Formula; Space group; System; Method; Remark; Result
CNb2S MAX phase; -; after r2SCAN structural relaxation; r2SCAN meta-GGA; -; "areal ballistic conductance for transport normal to the (0001) plane 0.346 ×10¹⁵ S/m²; areal ballistic conductance for transport normal to the (10-10) plane 0.744 ×10¹⁵ S/m²; areal ballistic conductance for transport normal to the (11-20) plane 0.733 ×10¹⁵ S/m²; areal ballistic conductance for transport normal to the (10-11) plane 0.732 ×10¹⁵ S/m²"
orthorhombic Ge2Li7; Cmmm, #65; relaxed using the r2SCAN functional, c the shortest axis and b the longest; r²SCAN with spin–orbit coupling; -; "areal ballistic conductance for transport normal to the (001) plane 0.222 ×10¹⁵ S/m²; areal ballistic conductance for transport normal to the (100) plane 0.129 ×10¹⁵ S/m²; areal ballistic conductance for transport normal to the (010) plane 0.0644 ×10¹⁵ S/m²; areal ballistic conductance for transport normal to the (110) plane 0.112 ×10¹⁵ S/m²; areal ballistic conductance for transport normal to the (101) plane 0.211 ×10¹⁵ S/m²; areal ballistic conductance for transport normal to the (011) plane 0.214 ×10¹⁵ S/m²"
hexagonal Ni2Si; -; after r2SCAN structural relaxation; LAK; the lattice has imaginary phonons at 295 K in one or more functionals; "areal ballistic conductance for transport normal to the (0001) plane 0.860 ×10¹⁵ S/m²; areal ballistic conductance for transport normal to the (10-10) plane 0.954 ×10¹⁵ S/m²; areal ballistic conductance for transport normal to the (11-20) plane 0.936 ×10¹⁵ S/m²; areal ballistic conductance for transport normal to the (10-11) plane 0.919 ×10¹⁵ S/m²"
C40 Si2V; -; after r2SCAN structural relaxation; LAK; -; "areal ballistic conductance for transport normal to the (0001) plane 0.392 ×10¹⁵ S/m²; areal ballistic conductance for transport normal to the (10-10) plane 0.395 ×10¹⁵ S/m²; areal ballistic conductance for transport normal to the (11-20) plane 0.399 ×10¹⁵ S/m²; areal ballistic conductance for transport normal to the (10-11) plane 0.427 ×10¹⁵ S/m²"
tetragonal Ca3Hg2; P4/mbm, #127; after r2SCAN structural relaxation; r2SCAN meta-GGA; -; "areal ballistic conductance for transport normal to the (001) plane 0.454 ×10¹⁵ S/m²; areal ballistic conductance for transport normal to the (100) plane 0.417 ×10¹⁵ S/m²; areal ballistic conductance for transport normal to the (110) plane 0.433 ×10¹⁵ S/m²; areal ballistic conductance for transport normal to the (101) plane 0.478 ×10¹⁵ S/m²; areal ballistic conductance for transport normal to the (111) plane 0.487 ×10¹⁵ S/m²"
LuIrSi; Pnma; r2SCAN structure, axes b < a < c; HSE06 hybrid DFT; -; "areal ballistic conductance for transport normal to the (001) plane 0.165 ×10¹⁵ S/m²; areal ballistic conductance for transport normal to the (100) plane 0.111 ×10¹⁵ S/m²; areal ballistic conductance for transport normal to the (010) plane 0.177 ×10¹⁵ S/m²; areal ballistic conductance for transport normal to the (110) plane 0.162 ×10¹⁵ S/m²; areal ballistic conductance for transport normal to the (101) plane 0.146 ×10¹⁵ S/m²; areal ballistic conductance for transport normal to the (011) plane 0.184 ×10¹⁵ S/m²"
tetragonal Ag2BaSn2; I4/mmm, #139; after r2SCAN structural relaxation; r²SCAN with spin–orbit coupling; -; "areal ballistic conductance for transport normal to the (001) plane 0.498 ×10¹⁵ S/m²; areal ballistic conductance for transport normal to the (100) plane 0.412 ×10¹⁵ S/m²; areal ballistic conductance for transport normal to the (110) plane 0.404 ×10¹⁵ S/m²; areal ballistic conductance for transport normal to the (101) plane 0.429 ×10¹⁵ S/m²; areal ballistic conductance for transport normal to the (111) plane 0.414 ×10¹⁵ S/m²"
LuNiGe; Pnma; r2SCAN structure, axes b < a < c; LAK; -; "areal ballistic conductance for transport normal to the (001) plane 0.340 ×10¹⁵ S/m²; areal ballistic conductance for transport normal to the (100) plane 0.424 ×10¹⁵ S/m²; areal ballistic conductance for transport normal to the (010) plane 0.609 ×10¹⁵ S/m²; areal ballistic conductance for transport normal to the (110) plane 0.555 ×10¹⁵ S/m²; areal ballistic conductance for transport normal to the (101) plane 0.392 ×10¹⁵ S/m²; areal ballistic conductance for transport normal to the (011) plane 0.560 ×10¹⁵ S/m²"
orthorhombic C2CoLu; Amm2, #38; structure optimized with r2SCAN, axes chosen so that c > b > a; r2SCAN meta-GGA; -; "areal ballistic conductance for transport normal to the (001) plane 0.278 ×10¹⁵ S/m²; areal ballistic conductance for transport normal to the (100) plane 0.463 ×10¹⁵ S/m²; areal ballistic conductance for transport normal to the (010) plane 0.254 ×10¹⁵ S/m²; areal ballistic conductance for transport normal to the (110) plane 0.409 ×10¹⁵ S/m²; areal ballistic conductance for transport normal to the (101) plane 0.432 ×10¹⁵ S/m²; areal ballistic conductance for transport normal to the (011) plane 0.299 ×10¹⁵ S/m²"
AlBW MAB phase; -; relaxed using the r2SCAN functional, c the shortest axis and b the longest; DFT (PBEsol); -; areal ballistic conductance for transport normal to the (111) plane 0.390 ×10¹⁵ S/m²
tetragonal GeHf2; I4/mcm, #140; after r2SCAN structural relaxation; r2SCAN meta-GGA; -; "areal ballistic conductance for transport normal to the (001) plane 0.543 ×10¹⁵ S/m²; areal ballistic conductance for transport normal to the (100) plane 0.277 ×10¹⁵ S/m²; areal ballistic conductance for transport normal to the (110) plane 0.279 ×10¹⁵ S/m²; areal ballistic conductance for transport normal to the (101) plane 0.479 ×10¹⁵ S/m²; areal ballistic conductance for transport normal to the (111) plane 0.440 ×10¹⁵ S/m²"
CaMgPd; Pnma; r2SCAN structure, axes b < a < c; r²SCAN with spin–orbit coupling; -; areal ballistic conductance for transport normal to the (111) plane 0.481 ×10¹⁵ S/m²